| formula | symmetry | case | theory | remark | result |
|---|---|---|---|---|---|
| Pd3AuSn2Sb6 | R-3 | copper substituting for palladium, 1 in 6 | BLYP | doubtful: it includes the strain energy of another functional's geometry | energy of substitution 1.25 eV |
| Ba2NH (barium hydride nitride) | P-3m1 | carbon substituting for nitrogen, 1 in 9 | DFT (PBEsol) | doubtful: two programs disagree under PBEsol | largest atomic spin magnetic moment 0.366 μB |